Computed values

When an O atom (bonded to 1 In and 3 Zn; 3.64 Å from the defect) at an O vacancy (charge +2; the missing O was bonded to 1 In, 1 Ga and 2 Zn; nearest metals Zn at 2.1 Å, In at 2.2 Å, Zn at 2.3 Å, Ga at 2.6 Å and Ga at 3.6 Å) in amorphous InGaZnO4 (cooled at 3 K/ps) is calculated with HSE06 on r2SCAN geometries (remark: such values missed their lab check; a learned potential made the glass; includes a lasting rearrangement of the glass; the sign means little, as η is near 1), the ¹⁷O quadrupole coupling constant (C_Q) is 2.48 MHz.
When a C atom (in C3H9OSi; bonded to 3 H and Si; one of 2 alike) of the adsorbed product of the step O-H* + SiMe3(OMe) → O-SiMe2(OMe)* + CH4 on am-SiO₂ with a surface OH concentration of 4.1 per nm² (0.69 nm⁻² coverage) is calculated with HSE06 ΔSCF on r2SCAN+rVV10 geometries (remark: its lab check passed, but had no case like this; one small patch, and a learned potential made the glass; the surface is metastable, as it has a lower form; the product may have lower forms), the C 1s core-electron binding energy (CEBE) from the adsorbate-free substrate's vacuum level on a scale anchored to one measured line is 289.93 eV.